Simulation summary

## crednerite (CuMnO2), Cu 2p3/2 core-level photoemission
HSE06 results
electron binding energy with the valence band edge Ev taken as zero: 929.34 eV

## BiGaTeCl4 (I-4), Te 3d5/2 core level
HSE06 results
electron binding energy with the valence band edge Ev taken as zero: 568.37 eV

## thortveitite-type Sc2Ge2O7 (C2/m), O 1s core level, reference: IrO2, in space group 136
r2SCAN results
electron binding energy with the valence band edge Ev taken as zero: 528.22 eV
core-electron binding energy shift (ΔCEBE): -1.78 eV
initial-state contribution to the core-level shift: -3.79 eV
screening contribution to ΔEB: 2.01 eV

## TiSn2O4 (P42/mbc, tetragonal), Sn 3d5/2 core-level photoemission
HSE06 results
electron binding energy with the valence band edge Ev taken as zero: 482.54 eV

## KPO2NH (R-3, rhombohedral), K 2p3/2 core-level photoemission
HSE06 results
electron binding energy with the valence band edge Ev taken as zero: 289.26 eV

## BaAgSeF (P4/nmm, tetragonal), Ba 3d5/2 core-level photoemission
HSE06 results
electron binding energy with the valence band edge Ev taken as zero: 775.42 eV

## Sb8Se9S3 (P-1, triclinic), Sb 3d5/2 core-level photoemission
HSE06 results
electron binding energy with the valence band edge Ev taken as zero: 525.78 eV

## Al2SbAs (P-4m2, tetragonal), Al 2p core-level photoemission, reference: aluminium, in space group 225
r2SCAN results
electron binding energy with the valence band edge Ev taken as zero: 72.90 eV
core-electron binding energy shift (ΔCEBE): 0.20 eV
initial-state contribution to the core-level shift: -0.29 eV
screening contribution to ΔEB: 0.49 eV